Computed values

Crystal & System & Functional & Remark & E − E(AcBbA BcCaB) [meV per unit cell] & d_int (distance between the layers' facing atomic planes) [angstrom] \\
\hline
bilayer of α-In2Se3-type In2Te3 (fourfold side down) on α-In2Se3-type In2Te3 (fourfold side up) in AcBbA AbBcA stacking & sites labeled bottom to top, uppercase for anions and lowercase for cations & optB86b-vdW & not checked against measurements; a layer's own planes slip at some shifts, so it may keep its form only by symmetry; sensitive to the choice of valence shells & 116.95 & 4.139 \\